{"compound": "N on Ge's site near the interface of pseudomorphic Si0.5Ge0.5 on Si(001)", "system": "distance from interface 1 into the Si0.5Ge0.5: 3.1 Å", "method": "r²SCAN", "remark": "one site in one model; shallow levels aren't counted", "lowest-energy charge state with the Fermi level at the Si0.5Ge0.5 valence band edge [e]": 0.00, "charge state with the lowest formation energy for EF at the CBM of Si0.5Ge0.5 [e]": -1}
{"compound": "otherwise H-covered Si(001)-2×1", "system": "band of the umbrella of SiH3 bonded to C (one mode per cell) at the reacting site after the step Si2H6(g) → SiH3* + SiH3* (at the two atoms of one dimer (bare Si and bare C)), 2.4 nm² cell", "method": "rev-vdW-DF2", "remark": "not checked against measurements; the product may have lower forms", "integrated IR absorption intensity per cell, polarised along the surface normal [km/mol]": 49}
{"compound": "reaction Ir(hfac)(CO)2(g) + CH3CH2I(g) + 3/2 H2(g) → Ir(s) + 2 CF3CHO(g) + C2H2(g) + 2 CO(g) + CH4(g) + HI(g)", "system": "hfac: hexafluoroacetylacetonate", "method": "optB88-vdW//rev-vdW-DF2", "remark": "this method missed its lab check, putting depositions too far uphill", "reaction energy (electronic) [eV]": 4.23, "reaction free energy at 200 °C with each gas at 1 bar [eV]": 1.12, "reaction free energy at 300 °C with each gas at 1 bar [eV]": 0.52, "reaction free energy at 400 °C with each gas at 1 bar [eV]": -0.07}
{"compound": "gaseous CHF2CF2CH2F", "system": "name: 1,1,2,2,3-pentafluoropropane", "method": "G0W0@ωB97X-D3(BJ)//ωB97X-D3(BJ)", "ionization energy of occupied level 1, counted from the highest, degenerate levels grouped [eV]": 12.9, "ionization energy of occupied level 2, counted from the highest, degenerate levels grouped [eV]": 14.1, "ionization energy of occupied level 3, counted from the highest, degenerate levels grouped [eV]": 14.5, "ionization energy of occupied level 4, counted from the highest, degenerate levels grouped [eV]": 15.4, "ionization energy of occupied level 5, counted from the highest, degenerate levels grouped [eV]": 15.6, "ionization energy of occupied level 6, counted from the highest, degenerate levels grouped [eV]": 16.3}
{"compound": "a-Ga-Zn-O (cation ratio Ga:Zn = 1:2)", "system": "O atom (of a hydroxyl; neighbours Ga at 1.88 Å (which has 4 O), Zn at 1.96 Å (4 O); H at 0.993 Å; 0.99 Å from the defect) at interstitial H (charge +1; as a hydroxyl; nearest metals Zn at 2.4 Å, Ga at 2.4 Å, Zn at 2.5 Å, Zn at 2.7 Å and Ga at 2.9 Å)", "method": "LAK with a full core hole on r²SCAN geometries", "remark": "such values missed their lab check; a learned potential made the glass", "O K-edge absorption onset shift relative to the same atom without the defect [eV]": 2.00, "O K-edge absorption centroid shift relative to the same atom without the defect [eV]": 1.19}
{"compound": "abstraction reaction Zn(CH3)2 + Cl → Zn(CH2)(CH3) + HCl in the gas phase", "method": "CCSD(T)//ωB97X-D3(BJ)", "remark": "the same calculation in ωB97M-V missed its lab check on activation energies; the saddle lies below the separated products; its basis overbinds saddles with such heavy atoms, so the barrier is probably too low", "298 K activation enthalpy for the doublet channel measured from the separated-reactant asymptote [kJ mol⁻¹]": -15.9}
{"compound": "[Ba(C6H4O2)(OH)(H2O)6]⁻(aq)", "system": "capped square antiprismatic, singlet, ligand bound by 2 phenolic O; ligand, in any protonation state: catecholate", "method": "ωB97M-V/SMD//B3LYP-D4 with 12 explicit outer waters", "net IAO charge on the outer-sphere waters [e]": -0.34}
{"compound": "Ti(C6H6)2 adsorbed on the (131) surface of C54-phase TiSi2 with mixed Si/Ti termination (lattice parameters a < b < c)", "method": "rev-vdW-DF2", "d(C_ads–Ti_surf), shortest [angstrom]": 2.35, "longest intra-adsorbate Ti-C bond length [angstrom]": 2.29, "longest C-C bond length in the adsorbate [angstrom]": 1.46}
{"compound": "amorphous As2Se3", "system": "one HF molecule, at one cell's lowest site, centred 2.83 Å from the nearest atom of the undisturbed glass, closest contact H to Se 2.12 Å", "method": "r²SCAN on r²SCAN+rVV10 geometries", "remark": "not checked against measurements; a learned potential made the glass", "energy of solution from the gas phase (negative if energetically favourable) [eV]": -0.38}
{"compound": "Cu", "space_group": "Fm-3m", "system": "cleavage through a sheet of Al on Cu sites in the (111) plane, 9.04 Al per nm² or 1 per 2 primitive cells of the plane, neutral cell, cut between atomic planes 2.06 Å apart", "method": "r²SCAN+rVV10 on r²SCAN geometries", "remark": "not checked against measurements", "ideal work of separation to form two relaxed surfaces [J m-2]": 3.26}
{"compound": "the aqueous cleavage of the Ge-Ge bond of Ge(GeH3)3-GeH3 (a cluster model of germanium) by HF with H3O⁺", "system": "3 further explicit waters, etchant at 1 mol/L, its parts already together, an alternative to the lowest path found, direct path with no adduct", "method": "ωB97M-V/C-PCM//B3LYP-D4", "remark": "this method missed its lab check; ωB97M-V's barriers for Ge and SiGe are far above those from measured etch rates", "Gibbs energy of activation at 25 °C taken as the largest increase from the reactants or any preceding minimum [kJ mol⁻¹]": 198.8}
{"compound": "4H-SiC", "space_group": "P63mc", "system": "As on Si's site next to B on Si's site, 4H polytype, charge 0, on the Si site with 4 C at 1.88 to 1.89 Å and the Si site with 4 C at 1.89 to 1.90 Å, atom: B with 4 C at 1.76 to 1.77 Å, part of the defect", "method": "r²SCAN ΔSCF", "remark": "such values missed their lab check, which had only other elements", "B 1s core-level binding energy shift relative to substitutional B on the Si site in charge state -1 [eV]": 0.46, "initial-state term of ΔEB(B 1s) (reference: B on the Si site, defect charge -1) [eV]": 0.45, "B 1s XPS shift due to final-state effects (referenced to boron substituting for silicon in the -1 charge state) [eV]": 0.01}